{"formula": "Ti8WSb2", "sg": "Immm", "xc": "r2SCAN meta-GGA", "N_3d(EF) of Ti in states/(eV·Ti atom)": 0.73, "N_5d(EF) of W in states/(eV·W atom)": 0.24, "N_5s(EF) of Sb in states/(eV·Sb atom)": 0.008, "N_5p(EF) of Sb in states/(eV·Sb atom)": 0.059}
{"formula": "TlAg3HfTe4", "sg": "P-43m, no. 215", "xc": "r2SCAN+rVV10 shifted to the HSE06 gap", "n∞": 2.68, "electronic contribution to the dielectric constant": 7.19, "index of refraction at 589 nm": 3.01, "energy at which direct absorption first reaches 1 per micrometre [eV]": 2.78, "calculated energy difference ΔE (absorption onset minus band gap) [eV]": 0.43, "energy at which direct absorption first reaches 10 per micrometre [eV]": 3.04}
{"formula": "TiV2Ga3", "sg": "Cmmm, no. 65", "xc": "r2SCAN meta-GGA", "modulus of elasticity in shear [GPa]": 78.0, "Young modulus [GPa]": 193, "Poisson's ratio": 0.24, "ρ_calc [g cm⁻³]": 6.77, "bulk modulus of elasticity [GPa]": 121, "universal anisotropy": 0.94}
{"formula": "K2PtO2", "sg": "Cmc21", "xc": "r2SCAN meta-GGA", "electron effective mass along [100] [mₑ]": 1.4, "electron effective mass along c [mₑ]": 6.5, "electron effective mass along b [mₑ]": 20}
{"formula": "Y3HfFe8", "sg": "R3m, no. 160", "xc": "r2SCAN meta-GGA", "C11 [GPa]": 182, "C12 [GPa]": 84.2, "C13 [GPa]": 73.1, "C33 [GPa]": 193, "C44 [GPa]": 46.9, "C14 [GPa]": -9.3}
{"formula": "Cs2GdYTe4", "sg": "P-3m1, no. 164", "xc": "r2SCAN+rVV10", "number of 5p electrons per cesium atom in filled states": 6.0, "mean energy of the filled cesium 5p states measured from the valence band edge [eV]": -8.62, "number of 5d electrons per gadolinium atom in filled states": 1.8, "number of 4f electrons per gadolinium atom in filled states": 7.1, "mean energy of the filled gadolinium 4f states measured from the valence band edge [eV]": -5.02, "number of 4d electrons per yttrium atom in filled states": 1.8}
{"formula": "Zr4AsTe5", "sg": "C2/m", "xc": "r2SCAN+rVV10", "Bader volume averaged over Zr sites [Å3]": 15.2, "Bader volume averaged over As sites [Å3]": 26.7, "Bader volume averaged over Te sites [Å3]": 37.0}
{"formula": "Ti3Ta3Ge4", "sg": "Amm2, no. 38", "xc": "r2SCAN meta-GGA", "N_3d(EF) of Ti in states/(eV·Ti atom)": 0.53, "N_5d(EF) of Ta in states/(eV·Ta atom)": 0.41, "N_4s(EF) of Ge in states/(eV·Ge atom)": 0.007, "N_4p(EF) of Ge in states/(eV·Ge atom)": 0.075}